We ran transition-state theory on rev-vdW-DF2//r2SCAN+rVV10 on the reaction RuCp2 → C10H9Ru* + H* (by C-H scission; RuCp2 = bis(cyclopentadienyl)ruthenium) on clean TiC(100) (1.21 nm² slab cell, gas phase at 10 Pa) (remark: this method missed its lab check on sticking probabilities) and found that its activation energy for reaction out of the adsorbed state from the Arrhenius equation at 250 °C is 0.82 eV, its common logarithm of the forward reaction rate coefficient (per second, from the adsorbed state) at 250 °C is 4.3, its log k_b (base 10, backward reaction, s⁻¹) at 250 °C is -1.7 and its log10 of the forward rate per site in s⁻¹ at 250 °C, ignoring the reverse reaction is -2.9.
We ran transition-state theory on rev-vdW-DF2//r2SCAN+rVV10 on the reaction C2H3O2* + H2 → AcOH + H* at a full inhibitor layer of acetic acid (bound by AcOH → C2H3O2* + ½ H2; 6.8 per nm²) on bare Co(0001) (1.47 nm² cell, gas at 10 Pa) (remark: r2SCAN+rVV10 missed its lab check on layers' densities and losses; includes a rearrangement of the surface) and found that its activation energy for reaction out of the adsorbed state from the Arrhenius equation at 250 °C is 0.10 eV and its common logarithm of the forward reaction rate coefficient (per second, from the adsorbed state) at 250 °C is 12.1.
When the reaction O-H* + ZrCp(NMe2)3 → O-Zr(C5H5)(NMe2)2* + HNMe2 (ZrCp(NMe2)3 = (cyclopentadienyl)tris(dimethylamido)zirconium) at a full inhibitor layer of butanethiol (bound by BuSH + OH* → C4H9S* + H2O; 3.3 per nm²), less one molecule per cell, on amorphous HfO2 with 6.7 OH per nm² (1.19 nm² cell, gas at 10 Pa) is calculated with transition-state theory on optB88-vdW//r2SCAN+rVV10 (remark: not checked against measurements; an unconfirmed saddle; one patch of a glass that a learned potential made; with estimated vibrations), the activation energy for reaction out of the adsorbed state from the Arrhenius equation at 250 °C is 0.40 eV, the common logarithm of the forward reaction rate coefficient (per second, from the adsorbed state) at 250 °C is 6.6, the log k_b (base 10, backward reaction, s⁻¹) at 250 °C is 6.9 and the log10 of the reactive sticking probability at 250 °C is -1.2.
We ran transition-state theory on optB88-vdW//r2SCAN+rVV10 on the reaction [C5H8N]* + Ru(tmm)(CO)3 → [C5H8N]Ru(tmm)(CO)2* + CO (Ru(tmm)(CO)3 = tricarbonyl(trimethylenemethane)ruthenium) at a full inhibitor layer of pentanenitrile (bound by BuCN → C5H8N* + ½ H2; 2.8 per nm²) on bare TiN(100) (1.78 nm² cell, gas at 10 Pa) (remark: not checked against measurements; its electronic state is in doubt; with estimated vibrations) and found that its activation energy for reaction out of the adsorbed state from the Arrhenius equation at 250 °C is 1.85 eV and its common logarithm of the forward reaction rate coefficient (per second, from the adsorbed state) at 250 °C is -4.7.
When the reaction O-H* + Ru(EtCp)(NC4H4) → O-Ru(EtCp)* + pyrrole (Ru(EtCp)(NC4H4) = (ethylcyclopentadienyl)(pyrrolyl)ruthenium) on amorphous MoO3 slab with a surface OH density of 4.1 per nm², modeling the native oxide on molybdenum (1.46 nm² slab cell, gas phase at 10 Pa) is calculated with transition-state theory on optB88-vdW//r2SCAN+rVV10 (remark: r2SCAN+rVV10 missed its lab check on sticking probabilities; an upper limit; from a constrained structure, not a true saddle; one patch of a glass that a learned potential made; with estimated vibrations), the activation energy for reaction out of the adsorbed state from the Arrhenius equation at 250 °C is 0.38 eV and the common logarithm of the forward reaction rate coefficient (per second, from the adsorbed state) at 250 °C is 9.1.
When the reaction Hf(NMe2)4 → C8H23HfN4* + H* (by C-H scission; Hf(NMe2)4 = tetrakis(dimethylamido)hafnium) at a full inhibitor layer of 1-octanethiol (bound by OctSH → C8H17S* + ½ H2; 5.7 per nm²) on clean Ru(0001) (1.57 nm² slab cell, gas phase at 10 Pa) is calculated with transition-state theory on optB88-vdW//r2SCAN+rVV10 (remark: not checked against measurements; a structure isn't fully relaxed; from a constrained structure, not a true saddle; the inhibitors move aside, over an unknown barrier; with estimated vibrations), the activation energy for reaction out of the adsorbed state from the Arrhenius equation at 250 °C is 6.07 eV, the common logarithm of the forward reaction rate coefficient (per second, from the adsorbed state) at 250 °C is -49.8 and the log10 of the reactive sticking probability at 250 °C is -63.2.
We ran transition-state theory on HSE06-D3(BJ)//r2SCAN+rVV10 on the reaction O-H* + Ru(tmm)(CO)3 → O-Ru(CO)3(tmm·H)* (Ru(tmm)(CO)3 = tricarbonyl(trimethylenemethane)ruthenium) at a full inhibitor layer of (tert-butyl)(dimethylamino)dimethylsilane (bound by SiMe2(tBu)(NMe2) + H* → SiC6H15* + C2H7N; 0.7 per nm²) on methylated amorphous SiO2 (a model of SiOCH), with 2.8 Si-CH3 and 1.4 OH per nm² (1.45 nm² cell, gas at 10 Pa) (remark: not checked against measurements; one patch of a glass that a learned potential made; the slab may have a lower form; with estimated vibrations) and found that its activation energy for reaction out of the adsorbed state from the Arrhenius equation at 250 °C is 1.87 eV, its common logarithm of the forward reaction rate coefficient (per second, from the adsorbed state) at 250 °C is -4.9, its log k_b (base 10, backward reaction, s⁻¹) at 250 °C is 4.5 and its log10 of the forward rate per site in s⁻¹ at 250 °C, ignoring the reverse reaction is -13.2.
We ran transition-state theory on r2SCAN+rVV10 on the reaction [C6H6N]* + MoO2Cl2 → Cl* + [C6H6N]MoO2Cl at a full inhibitor layer of aniline (bound by aniline + OH* → C6H6N* + H2O; 3.6 per nm²), less one molecule per cell, on wurtzite CoO(0001) with 5.7 bridging OH per nm² (a model of native cobalt oxide) (1.40 nm² slab cell, gas phase at 10 Pa) (remark: not checked against measurements; an unconfirmed saddle; with estimated vibrations) and found that its activation energy for reaction out of the adsorbed state from the Arrhenius equation at 400 °C is 0.53 eV, its log10 of the pre-exponential factor for the reaction from the adsorbed state in s⁻¹ at 400 °C is 13.2, its common logarithm of the forward reaction rate coefficient (per second, from the adsorbed state) at 400 °C is 9.3, its log k_b (base 10, backward reaction, s⁻¹) at 400 °C is 9.8 and its log10 of the reactive sticking probability at 400 °C is 0.0.
When the reaction N-H* + Ru(EtCp)2 → N-Ru(EtCp)* + EtCpH (Ru(EtCp)2 = bis(ethylcyclopentadienyl)ruthenium) at a full inhibitor layer of phenol (bound by phenol → C6H5O* + H*; 1.7 per nm²), less one molecule per cell, on a-Si3N4 with an areal density of 4.3 per nm² for NH2 and 4.3 per nm² for NH (1.16 nm² slab cell, gas phase at 10 Pa) is calculated with transition-state theory on HSE06-D3(BJ)//r2SCAN+rVV10 (remark: not checked against measurements; an unconfirmed saddle; its edge-sharing tetrahedra may be unusually reactive; one patch of a glass that a learned potential made; the slab has a lower form; with estimated vibrations), the activation energy for reaction out of the adsorbed state from the Arrhenius equation at 250 °C is 2.49 eV, the common logarithm of the forward reaction rate coefficient (per second, from the adsorbed state) at 250 °C is -11.0, the log k_b (base 10, backward reaction, s⁻¹) at 250 °C is 9.1 and the log10 of the reactive sticking probability at 250 °C is -19.5.
We ran transition-state theory on optB88-vdW//r2SCAN+rVV10 on the reaction [C4H9S]* + HfCl4 → Cl* + [C4H9S]HfCl3 at a full inhibitor layer of butanethiol (bound by BuSH + NH2* → C4H9S* + NH3; 3.4 per nm²) on Si(100)-(2×1) with one Si–NH2 and one Si–H per dimer and all Si–NH2 sites along the same edge of the row (1.18 nm² slab cell, gas phase at 10 Pa) (remark: not checked against measurements; an unconfirmed saddle; with estimated vibrations) and found that its activation energy for reaction out of the adsorbed state from the Arrhenius equation at 250 °C is 1.34 eV, its common logarithm of the forward reaction rate coefficient (per second, from the adsorbed state) at 250 °C is 0.2, its log k_b (base 10, backward reaction, s⁻¹) at 250 °C is 7.5 and its log10 of the reactive sticking probability at 250 °C is -7.6.
When the reaction Ta(NMe2)5 → Ta(NMe2)4* + NMe2* (Ta(NMe2)5 = pentakis(dimethylamido)tantalum) at a full inhibitor layer of aniline (bound by aniline → C6H6N* + ½ H2; 5.4 per nm²) on bare Cu(111) (1.48 nm² cell, gas at 10 Pa) is calculated with transition-state theory on r2SCAN+rVV10 (remark: not checked against measurements; a higher saddle may lie on the way; a surface atom is drawn up, over an unknown barrier; an unconfirmed saddle; with estimated vibrations), the activation energy for reaction out of the adsorbed state from the Arrhenius equation at 250 °C is 2.93 eV, the log10 of the pre-exponential factor for the reaction from the adsorbed state in s⁻¹ at 250 °C is 14.1, the common logarithm of the forward reaction rate coefficient (per second, from the adsorbed state) at 250 °C is -14.1 and the log10 of the forward rate per site in s⁻¹ at 250 °C, ignoring the reverse reaction is -24.7.
When the reaction MoCl5 → MoCl4* + Cl* at a full inhibitor layer of pinacolborane (bound by HBpin → BC6H12O2* + ½ H2; 2.7 per nm²) on clean W(110) (1.48 nm² slab cell, gas phase at 10 Pa) is calculated with transition-state theory on r2SCAN+rVV10 (remark: not checked against measurements; each molecule is taken to wait as the bound ion; from a constrained structure, not a true saddle; the adsorbed precursor is ionized, so this holds only at about one per cell; the inhibitors move aside, over an unknown barrier; the rate leaves out the wait in a deeper state, so may be far too fast; the top may be a constrained point on the way into the layer; with estimated vibrations), the activation energy for reaction out of the adsorbed state from the Arrhenius equation at 400 °C is 1.13 eV, the log10 of the pre-exponential factor for the reaction from the adsorbed state in s⁻¹ at 400 °C is 12.2 and the common logarithm of the forward reaction rate coefficient (per second, from the adsorbed state) at 400 °C is 3.7.
When the reaction Hf(OiPr)4 → C12H27HfO4* + H* (by C-H scission; Hf(OiPr)4 = tetraisopropoxohafnium) on clean Pt(111) (1.67 nm² slab cell, gas phase at 10 Pa) is calculated with transition-state theory on rev-vdW-DF2//r2SCAN+rVV10 (remark: this method missed its lab check on sticking probabilities; its electronic state is in doubt), the activation energy for reaction out of the adsorbed state from the Arrhenius equation at 250 °C is 0.26 eV, the common logarithm of the forward reaction rate coefficient (per second, from the adsorbed state) at 250 °C is 11.5, the log k_b (base 10, backward reaction, s⁻¹) at 250 °C is 6.8 and the log10 of the reactive sticking probability at 250 °C is 0.0.
We ran transition-state theory on r2SCAN+rVV10 on the reaction [C2H3O2]* + MoO2Cl2 → Cl* + [C2H3O2]MoO2Cl* at a full inhibitor layer of acetic acid (bound by AcOH → C2H3O2* + ½ H2; 5.2 per nm²) on bare cubic TaN(100), distorted (1.54 nm² cell, gas at 10 Pa) (remark: not checked against measurements; an unconfirmed saddle; the adsorbed precursor is ionized, so this holds only at about one per cell; the ideal slab's distortion is peculiar to this cell; with estimated vibrations) and found that its activation energy for reaction out of the adsorbed state from the Arrhenius equation at 400 °C is 1.04 eV, its log10 of the pre-exponential factor for the reaction from the adsorbed state in s⁻¹ at 400 °C is 10.7, its common logarithm of the forward reaction rate coefficient (per second, from the adsorbed state) at 400 °C is 2.9 and its log10 of the forward rate per site in s⁻¹ at 400 °C, ignoring the reverse reaction is -2.2.
We ran transition-state theory on r2SCAN+rVV10 on the reaction Ge-H* + AsH3 → Ge-AsH2* + H2 on germanium (100) surface, 2×1 dimer reconstruction, with one hydrogen atom on each dimer atom (1.28 nm² slab cell, gas phase at 10 Pa) (remark: this method missed its lab check on sticking probabilities; a lower path may exist) and found that its activation energy for reaction out of the adsorbed state from the Arrhenius equation at 250 °C is 1.80 eV, its log10 of the pre-exponential factor for the reaction from the adsorbed state in s⁻¹ at 250 °C is 12.2, its common logarithm of the forward reaction rate coefficient (per second, from the adsorbed state) at 250 °C is -5.1, its log k_b (base 10, backward reaction, s⁻¹) at 250 °C is -9.7 and its log10 of the reactive sticking probability at 250 °C is -18.4.
We ran transition-state theory on r2SCAN+rVV10 on the reaction MoCl5 → MoCl4* + Cl* at a full inhibitor layer of bis(dimethylamino)dimethylsilane (bound by SiMe2(NMe2)2 → SiC4H12N* + C2H6N*; 1.3 per nm²), less one molecule per cell, on bare C54 TiSi2(001) surface (1.57 nm² slab cell, gas phase at 10 Pa) (remark: not checked against measurements; its electronic state is in doubt; the slab has a lower form; with estimated vibrations) and found that its activation energy for reaction out of the adsorbed state from the Arrhenius equation at 400 °C is 0.16 eV, its log10 of the pre-exponential factor for the reaction from the adsorbed state in s⁻¹ at 400 °C is 13.2, its common logarithm of the forward reaction rate coefficient (per second, from the adsorbed state) at 400 °C is 12.0, its log k_b (base 10, backward reaction, s⁻¹) at 400 °C is 9.4 and its log10 of the forward rate per site in s⁻¹ at 400 °C, ignoring the reverse reaction is 4.1.